GeSi13 [R3m, #160], +1.2% biaxial strain in the (0001) plane; Tersoff (force field); cell volume per atom 20.6 Å³/atom